Calculated properties

Cs2KTl3Cl6 [C2/m] by r2SCAN+rVV10 => mean atomic volume 33.5 Å³/atom
(O<sub>2</sub>)Pd<sub>2</sub>(HF)<sub>2</sub>(HF<sub>2</sub>)F<sub>8</sub> [#2] by r2SCAN+rVV10 => calculated lowest direct bandgap 0.60 eV
CoSb2O3I2 [P-1] by HSE06 => largest unsigned sphere-projected magnetic moment among cobalt sites 2.52 μ_B
YRhZn<sub>11</sub> [#12] by r2SCAN => interband contribution to ε<sub>2</sub> at 0.5 eV 140, interband contribution to ε<sub>2</sub> at 0.75 eV 69, interband contribution to ε<sub>2</sub> at 1 eV 45, interband contribution to ε<sub>2</sub> at 1.25 eV 35, interband contribution to ε<sub>2</sub> at 1.5 eV 28, interband contribution to ε<sub>2</sub> at 2 eV 17
Pd<sub>2</sub>Ag<sub>4</sub>Au<sub>3</sub> [#12] by r2SCAN => avg. Im ε<sub>inter</sub> for λ from 800 to 2500 nm 21
Pb<sub>2</sub>GeSbS<sub>5</sub> [#36] by r2SCAN+rVV10 => Sb quadrupolar coupling magnitude 199 MHz, highest pure quadrupole resonance frequency of antimony 56.6 MHz
V<sub>12</sub>MoRu<sub>3</sub> [#123] by r2SCAN => reflectivity at 450 nm 56 %, reflectivity at 550 nm 62 %, reflectivity at 633 nm 63 %, reflectivity at 650 nm 63 %
Sc<sub>2</sub>HfNi [#63] by r2SCAN => ω<sub>p</sub> 2.52 eV, √⟨v_F²⟩ 2.15 ×10⁵ m/s, ρ<sub>0</sub> × λ 17.8 ×10⁻¹⁶ Ω m², plasma frequency along the direction where it is lowest 1.94 eV, maximum plasma frequency 3.29 eV, ρλ product along the best axis 11.9 ×10⁻¹⁶ Ω m²
Ca<sub>2</sub>As<sub>2</sub>O<sub>7</sub> [#2] by r2SCAN => hole effective mass at 13° from the c* axis 3.4 m₀, m<sub>h</sub> at 14° to [100] 7.4 m₀, hole mass 5° off the (010) normal 40 m₀
Pd<sub>3</sub>Pt<sub>2</sub>Zn<sub>2</sub> [#12] by r2SCAN => real part of the dielectric function at 633 nm -9.0, imaginary permittivity ε″ at 633 nm 22
Au<sub>2</sub>Te<sub>3</sub>Se [#2] by r2SCAN+rVV10 => ω<sub>p</sub> 4.77 eV, √⟨v_F²⟩ 7.16 ×10⁵ m/s, ρ<sub>0</sub> × λ 16.5 ×10⁻¹⁶ Ω m², plasma frequency along the direction where it is lowest 3.94 eV, maximum plasma frequency 5.32 eV, ρλ product along the best axis 13.8 ×10⁻¹⁶ Ω m²
MoPtSi [#62] by r2SCAN => molybdenum 4d density of states at the Fermi energy per eV per molybdenum atom 0.88, platinum 5d density of states at the Fermi energy per eV per platinum atom 0.19, silicon 3p density of states at the Fermi energy per eV per silicon atom 0.077
CaAu3Sn2 [C2/m] by r2SCAN => real part of the dielectric function at 633 nm -9.3, imaginary permittivity ε″ at 633 nm 24
Sc2Zn16Sn [R3m] by r2SCAN (remark: metallic, and in good metals electrons carry most of the heat) => B/G 1.67, compressional wave velocity 4.86 km s⁻¹, v<sub>t</sub> 2.81 km s⁻¹, average elastic wave velocity v<sub>m</sub> 3.11 km s⁻¹, T<sub>D</sub> 372 K, theoretical minimum κ<sub>L</sub> 0.94 W m⁻¹ K⁻¹
Gd<sub>7</sub>YO<sub>12</sub> [#24] by r2SCAN => average QTAIM atomic volume of Gd 15.3 Å³, average QTAIM atomic volume of Y 13.1 Å³, average QTAIM atomic volume of O 16.1 Å³
Ca<sub>2</sub>Ag<sub>3</sub>Sn [#69] by r2SCAN => absorption cross section per unit volume of a small sphere in water from 400 to 700 nm 29 μm²/μm³, absorption cross section per unit volume of a small sphere in water from 700 to 1350 nm 6.9 μm²/μm³